Simulation summary

Cd3In2GaP3Se3 (space group Cm), +1.6% biaxial strain in the (010) plane
functional: DD-r2SCANH
calculated band gap: 1.42 eV

rhombohedral Ge₃Sn₆C (space group R3m), 6 GPa
functional: r2SCAN+SOC
calculated band gap: 0.00 eV